At the r2SCAN+rVV10 level, a surface Pd atom (bonded to 9 Pd, and to 2 C of the adsorbate; 0.1 Å above the adsorbate-free surface's top heavy atom) beside intact adsorbed acetylacetone (enol) on bare Pd(111) (coverage 0.95 per nm²) shows a min. Pd-Pd bond distance of 2.74 Å, a d_max(Pd–Pd) of 2.87 Å and a Pd–C bond length to the adsorbate of 2.23 Å.